| Formula | Symmetry | Functional | Result |
|---|---|---|---|
| KPt2P | P4/nmm, no. 129 | r2SCAN | crystal density 8.36 g/cm^3; cohesive energy Ec 4.43 eV atom⁻¹; electronic density of states at the Fermi level N(EF) 0.26 per eV per atom |
| MnNi4In | F-43m, no. 216 | r2SCAN | maximum on-site magnetic moment 3.98 Bohr magnetons; Js 0.87 T; magnitude of the spin polarisation P at the Fermi energy 28 %; energy of the lowest non-ferromagnetic order relative to the ferromagnetic state 184 meV per magnetic atom |
| BaPtSn | Pnma, no. 62 | r2SCAN | shear elastic modulus 25 GPa; Young's modulus E 67 GPa |
| MnPSe3 | R-3, no. 148 | r2SCAN+rVV10 | crystal density 4.58 g/cm^3; decomposition energy (negative if stable) -78 meV/atom; cohesive energy Ec 3.53 eV atom⁻¹ |